Computed values

Pb₂Sn₂HgTe₅ (Cm, no. 8) was studied in DFT (r2SCAN), where its lowest optical phonon at the zone centre (negative if imaginary) equals 13.24 cm⁻¹. SnTi3C2Ge2 (Pmm2) was studied in DFT (PBEsol) (remark: without LO-TO splitting), where its highest zone-center phonon frequency equals 650 cm-1. Ga2SeTe2 (Imm2) (+2% biaxial strain in the (001) plane) was studied in DFT (PBEsol), where its volume equals 29.5 Å³/atom. Within DFT (r2SCAN), La₂NiTe (R3̄m, no. 166) (on the lattice of La2PtTe) is found to have a mean distance to the nearest neighbour of 3.072 Å and a mean distance from the Ni site to its 6 nearest neighbours of 2.977 Å.